With DD-RSH-CAM, we obtain for Au on the In site in zinc-blende indium(III) phosphide (remark: a further charge may be stable) a most positive thermodynamically stable charge state of 0.00 e and a minimum stable charge state of -2 e.
Calculations on As on the O site in alpha-gallia in R-3c with DD-RSH-CAM (remark: the carriers may be the host's own; a charge may not be stable; this method missed its lab check) yield a most positive thermodynamically stable charge state of 7 e.
Calculations on Rh on the Ga site in CuAu-ordered GaAlAs2 in P-4m2 (ordered phase of the alloy) with DD-RSH-CAM (remark: a charge may not be stable) yield a most positive thermodynamically stable charge state of 2 e and a minimum stable charge state of -2 e.
Calculations on Na on B's site in h-BN in P63/mmc with r²SCAN+rVV10 with HSE06 band edges yield a most positive thermodynamically stable charge state of 0.00 e and a minimum stable charge state of -2 e.
Calculations on the Mo interstitial in rhombohedral LN in R3c with r²SCAN with HSE06 band edges (remark: a lower state may be missing; a further charge may be stable; the guest may have taken a host atom's site) yield a most positive thermodynamically stable charge state of 6 e.
Calculations on Sn on B's site in cubic BAs in F-43m with r²SCAN with HSE06 band edges (remark: a further charge may be stable; this method missed its lab check) yield a most positive thermodynamically stable charge state of 1 e and a minimum stable charge state of 0.00 e.
With HSE06 hybrid DFT, we obtain for As on S's site in free-standing monolayer 1T-PtS2 a maximum stable defect charge q_max of 1 e and a lowest stable charge state of -1 e.
Calculations on Pt on the Cu site in cuprite (dicopper oxide) with HSE06 hybrid DFT yield a most positive thermodynamically stable charge state of 1 e and a minimum stable charge state of -1 e.
Calculations on Ni on the In site in indium(III) antimonide-I with r²SCAN+rVV10 with HSE06 band edges (remark: this method missed its lab check) yield a most positive thermodynamically stable charge state of 0.00 e and a minimum stable charge state of -1 e.
Calculations on the Na interstitial in zinc-blende gallium antimonide with r²SCAN+rVV10 with HSE06 band edges (remark: a lower state may be missing) yield a most positive thermodynamically stable charge state of 1 e and a minimum stable charge state of 0.00 e.
Calculations on W on the Mg site in rutile magnesium fluoride with HSE06 hybrid DFT (remark: a further charge may be stable; the carriers may be the host's own; a charge may not be stable) yield a most positive thermodynamically stable charge state of 4 e.
With HSE06 hybrid DFT, we obtain for Zr on the Mo site in 2H-molybdenum diselenide (remark: a lower state may be missing) a most positive thermodynamically stable charge state of 0.00 e.